Ca2ZnO3(110) surface (Cmc2_1), 11.2 Å slab; EV93 (remark: doubtful: the cells may differ in a second way, such as a distortion that only some of them made, so their differences needn't come from the stated change); IP: 3.24 eV
Mg2Cd4Se5Te (P3m1), Be substituting for Mg (next to 3 Se and 1 Te), 1 in 8; DFT-PBEsol; substitution energy: 1.52 eV
Zr3NbSi4C8 (Pm), neutral Zr-on-Si antisite (site 4 of 4), 32-atom cell; DFT-r2SCAN (remark: doubtful: the average over energy may be far from the value at the Fermi level itself, and can even change the other way); mean density of states in a window of roughly ±0.4 eV centred on E_F: 0.201 states/eV per atom
HfSn2S6 (C2/m), sheet, layer number N = 1; DFT-r2SCAN; calculated bandgap: 1.41 eV
Ti2TaRh3 (P4/mmm), (110) surface, 8.2 Å film; vdW-DF-C09 (remark: doubtful: it includes the strain energy of another functional's geometry); surface energy σ: 2.68 J/m^2
c-trizirconium tetranitride; OFR2; calculated largest gap near E_F: 0.808 eV; calculated energy separation between the highest filled and lowest empty states: 0.808 eV [expt.: band gap = 1.6 eV (cubic Th3P4 type, direct; spectroscopy combined with theory, soft X-ray spectroscopy)]
Zr4CuAu3In4 (P-43m); DFT-r2SCAN; average volume per atom: 21.9 Å³/atom
Sc4Co2Au(0001) surface (R-3m), 7.1 Å slab; DFT-r2SCAN; calculated bandgap: 0.00 eV
Hf2TaNbC4 (I4/mmm), Cl substituting for C (next to 4 Hf, 1 Nb and 1 Ta), 1 in 16; r2SCAN+SOC; mean density of states in a window of roughly ±0.4 eV centred on E_F: 0.266 states/eV per atom
Sr2Pd4InAs3 (C222), substitutional Cd on the Pd site (Cd_Pd) (site 1 of 3), on 1 of 12 sublattice sites; DFT-PBEsol; mean density of states in a window of roughly ±0.4 eV centred on E_F: 0.486 states/eV per atom
AuAl8 (I4/mmm); GAM; average volume per atom: 15.7 Å³/atom
Sc4FeBi(001) surface (C2/c), 5.2 Å slab; DFT-r2SCAN; mean density of states in a window of roughly ±0.2 eV centred on E_F: 0.668 states/eV per atom
CaY3Ag4 (P4/mmm); WC; mean density of states in a window of roughly ±0.4 eV centred on E_F: 0.739 states/eV per atom
Ti2Ir2In (P4/mbm), neutral In on the Ti site (In_Ti), 30 atoms per supercell; HSEsol; mean density of states in a window of roughly ±0.4 eV centred on E_F: 0.458 states/eV per atom
Lu2GeSiO7 (Cm), neutral Cu interstitial defect (Cu_i), 33 atoms per supercell; DFT-HSE06; calculated energy separation between the highest filled and lowest empty states: 1.165 eV; cell spin magnetic moment: 1 μ_B; largest atomic spin magnetic moment: 0.112 μ_B
GaAl2N3 (P31m), neutral N monovacancy (V_N) (next to 4 Al), 36 atoms per supercell; DFT-PBEsol; cell spin magnetic moment: 0.999 μ_B; largest atomic spin magnetic moment: 0.042 μ_B
Mg4STe3 (Pmm2), neutral S monovacancy (V_S), vs. pure elements, 32 atoms/cell; AM05 (remark: doubtful: it includes the strain energy of another functional's geometry); formation energy E_f: 4.05 eV
BaPt2AsSb(010) surface (P2_1/m), 9.3 Å slab; r2SCAN-L (remark: doubtful: the cells may differ in a second way, such as a distortion that only some of them made, so their differences needn't come from the stated change); work function Φ: 3.65 eV
Eu2IrPt3 (R-3m); mBEEF; magnetic moment per atom: 2.31 μB per atom
KCuS (Pnma), substitutional I on the S site (I_S), on 1 of 8 sublattice sites; DFT-PBEsol (remark: doubtful: the moment doesn't fit the electron count, so bands are partly filled on this k-mesh); cell spin magnetic moment: 0.779 μ_B; largest atomic spin magnetic moment: 0.062 μ_B
PtSbAs(001) surface (P2_1/c), 6.3 Å slab; DFT (LDA); mean density of states in a window of roughly ±0.2 eV centred on E_F: 0.465 states/eV per atom
hexagonal Ni3In, substitutional Na on the In site (Na_In), on 1 of 6 sublattice sites; DFT-PBEsol; mean density of states in a window of roughly ±0.4 eV centred on E_F: 1.183 states/eV per atom; largest atomic spin magnetic moment: 0.287 μ_B
PdPtNi2Ge2 (P21/m); DFT-r2SCAN; ΔE_f: -0.42 eV per atom
TaW4Mo (P2_1/m), neutral W on the Ta site (W_Ta), vs. pure elements, 24 atoms/cell; DFT-HSE06 (remark: doubtful: it includes the strain energy of another functional's geometry); formation energy E_f: 0.50 eV
ZrNbRuC (P-6m2); DFT-PBEsol; frequency of the lowest Γ-point optical mode (negative values denote imaginary frequencies): 48.46 cm⁻¹
La4AgGa (P4/mcc), neutral Ga on the La site (Ga_La), 24 atoms per supercell; DFT-HSE06; mean density of states in a window of roughly ±0.4 eV centred on E_F: 0.939 states/eV per atom
HfSc3Zn2Al6 (R3m); DFT-PBEsol; average volume per atom: 17.1 Å³/atom
InCoSb (F-43m), substitutional Ni on the Co site (Ni_Co), on 1 of 8 sublattice sites; PBEsol+DMFT; maximum PM-phase persistent d-shell moment: 0.151 μ_B; max. instantaneous d moment: 1.351 μ_B
Ba2SrCa(11-20) surface (R3m), 8.3 Å slab; r2SCAN+SOC (remark: doubtful: the cells may differ in a second way, such as a distortion that only some of them made, so their differences needn't come from the stated change); mean density of states in a window of roughly ±0.2 eV centred on E_F: 1.469 states/eV per atom
Sc3TiIr4 (P4/mmm), neutral Ir monovacancy (V_Ir) (next to 6 Ir, 4 Sc and 4 Ti), 32 atoms per supercell; r2SCAN+SOC; mean density of states in a window of roughly ±0.4 eV centred on E_F: 0.448 states/eV per atom
Na2LiTlCl6 (R3), neutral Na monovacancy (V_Na) (site 1 of 2), vs. pure elements, 40 atoms/cell; DFT-HSE06 (remark: doubtful: it includes the strain energy of another functional's geometry); formation energy E_f: 5.85 eV
Na2AlScTeSe3 (C2/m); DFT-PBEsol; CBM effective mass: 0.38 m0